Simulation summary

crystal & space group & system & lab value & theory & remark & result \\
\hline
Ba3SrZr2O8 & Amm2 & - & - & r2SCAN & - & mean nearest-neighbor distance d_NN(Ba) 2.571 angstrom \\
NiZnAl4 & I422 & (100)-oriented surface, thickness t = 6.0 Å & - & r2SCAN & - & E_surf 1.14 J/m² \\
YNbO4 (yttrium orthoniobate) & P21 & - & - & PBE & doubtful: it includes the strain energy of another functional's geometry & E_f -3.06 eV/atom \\
MoAl5 & R-3c & Nb-on-Mo substitution (NbMo), 1/8 substitution & - & PBEsol & - & average DOS within approximately ±0.4 eV of the Fermi level 0.236 states/eV per atom \\
Ge2Sb2Se5 & P-3m1 & - & - & rev-vdW-DF2 & - & E_f -0.26 eV/atom \\
Fe3Co2Ni & Cmmm & - & - & PBE & - & average DOS within approximately ±0.2 eV of the Fermi level 0.982 states/eV per atom; spin polarization near E_F -71.90 %; highest spin moment of any atom 2.736 μ_B \\
Hf2GeSiO8 & I-4 & neutral Si-on-Hf antisite (site 1 of 2), 24-atom cell, from the pure elements & - & RPBE & doubtful: it includes the strain energy of another functional's geometry & energy of formation 5.22 eV \\
MoWSeTe3 & Pmm2 & - & - & rev-vdW-DF2 & doubtful & directionally averaged hole effective mass (harmonic mean) 0.676 mₑ \\
Na2BaMgPNO8 & P3 & - & - & PBE+D3 & doubtful: it includes the strain energy of another functional's geometry & E_mix (ref. Na2BaMgP2O8 and Na2BaMgN2O8, both P-3) 8.684 meV per atom \\
Ni2MnGa & I4/mmm & (100)-oriented surface, thickness t = 3.8 Å & - & PBE & - & WF 4.27 eV \\
zinc-blende ZnO & - & - & ZnO (wurtzite, P63mc): bulk modulus = 142.6 GPa & PBEsol & - & bulk elastic modulus 145 GPa \\
MnP (manganese monophosphide) & - & slab model of the (100) surface, ~8 Å thick, outermost P replaced by B & - & LDA & - & WF 4.90 eV \\
Sc3In2N5 & Immm & - & - & LDA & doubtful: it includes the strain energy of another functional's geometry & E_f -1.40 eV/atom \\
Pb5S2Se3 & C2/m & (110)-oriented surface, thickness t = 4.1 Å & - & LDA & - & EA 4.01 eV \\
TaMoS4 & P-6m2 & Nb-on-Mo substitution (NbMo), -1.2% biaxial strain in the (0001) plane, 1/4 doping & - & PBE+D3(BJ) & - & substitution energy -0.42 eV \\
HfTa2C3 & P-3m1 & - & - & LDA & - & average DOS within approximately ±0.2 eV of the Fermi level 0.277 states/eV per atom \\